Computed values

hexagonal Mg$_3$BN$_3$, interstitial H (H$_{\mathrm{i}}$) by the study of a defect (r2SCAN, against HSE06's band edges) => defect formation enthalpy at mid-gap E$_F$ under the growth conditions most favourable to the defect 0.31 eV
MnGe$_{15}$Te$_8$Se$_8$ (P1) by r2SCAN meta-GGA => shear modulus 20 GPa, Young's modulus 49 GPa
Sr8YMn15Sb16 (Cm) by r2SCAN+rVV10 (remark: the magnetic order is undecided) => net spin moment 0.11 Bohr magnetons per atom
Pt2In3 (P-3m1) by r2SCAN meta-GGA => net spin moment 0.00 Bohr magnetons per atom
NdPdGa3 (I-4m2), (103) surface by RPBE => ΔE_C (RPBE) 3.005 eV, E$_{ads}$ of CH$_3$ (RPBE) 0.69 eV, ΔE(*C) − ΔE(*CH$_3$) (GGA-RPBE) 2.32 eV
TiTa$_3$C$_4$ (Pm-3m), isolated Cr impurity by r2SCAN meta-GGA => Cr solution enthalpy 0.23 eV, solution enthalpy ΔH$_{sol}$ of Cr at the solid solubility limit 0.23 eV, volume change per Cr solute atom -0.9 Å^3
Hf$_2$MoIr (Fm-3m) by r2SCAN meta-GGA (remark: the magnetic order is undecided) => maximum local moment m$_{max}$ 0.14 μB, saturation magnetization 0.03 T, absolute value of the spin polarization at E$_F$ 30 %, FM stabilisation energy against the most favourable competing order 2 meV per magnetic atom
Ag$_3$ZrTe$_4$ (P-43m), (100) slab by r2SCAN+rVV10 => E$_{surf}$ 0.42 J/m2
Pt$_{15}$AlSn$_4$ (P4/mmm), (113) slab by r2SCAN meta-GGA => E$_{surf}$ 1.58 J/m2
Pd$_{13}$Zn$_3$ (I4/mmm) by r2SCAN meta-GGA => calculated density 11.21 g/cc, energy above the lowest-energy combination of other phases 15 meV/atom, E$_{coh}$ per atom 3.86 eV atom⁻¹, DOS(E$_F$) 0.95 per eV per atom
Hf$_{12}$Sn$_3$TcO$_{32}$ (C2) by r2SCAN meta-GGA => shear modulus 83 GPa, Young's modulus 218 GPa
2H delafossite CuGaO$_2$ by HSE06 hybrid DFT => theoretical electronic band gap 2.45 eV; vs expt.: CuGaO2 (delafossite): optical gap = 3.6 eV (direct absorption edge)
ordered Ga$_{1.5}$Al$_{0.5}$O$_3$ (P-1), interstitial As (As$_{\mathrm{i}}$) by r2SCAN, against HSE06's band edges => donor level below the CBM 1.28 eV, acceptor ionization energy 3.95 eV, depth of the defect's deepest level from the nearer band edge 2.02 eV
BeGeAs$_2$ (I-42d), (110) slab by r2SCAN meta-GGA => IP 5.26 eV
PbFCl-type NdOCl, (001) slab by r2SCAN+rVV10 (remark: 4f levels left out) => IP 7.51 eV
La$_7$Mo$_7$O$_{30}$ (R-3) by r2SCAN+U => shear modulus 55 GPa, Young's modulus 143 GPa
BaInBi (P3m1), (11-20) surface by RPBE (remark: relaxed again to a volume 9% larger than its try's) => ΔE_O (RPBE) -0.08 eV, E$_{ads}$ of CO (RPBE) -0.25 eV, ΔE(*O) − ΔE(*CO) (GGA-RPBE) 0.17 eV
Fe4Pt5 (I4/mmm), (100) surface by r2SCAN meta-GGA => E$_{surf}$ 2.05 J/m2
NaHf$_3$N$_4$ (P6$_3$/mmc) by r2SCAN meta-GGA => bulk modulus B 165 GPa
Ba7ZrTa16O48 (P1) by GGA-PBEsol => bulk modulus B 77 GPa
AgSn$_2$P (R-3m) by r2SCAN meta-GGA => shear modulus 33 GPa, Young's modulus 84 GPa
InSbTe$_3$ (R3m) by vdW-DF-cx => mean atomic volume 31.0 Å^3/atom
Tl$_2$Cu$_2$Hf$_3$Se$_8$ (C2/m) by r2SCAN meta-GGA => shear modulus 20 GPa, Young's modulus 51 GPa
CaGaO$_2$Cl (C2/m) by r2SCAN meta-GGA => electronic contribution to the dielectric constant from r2SCAN 3.21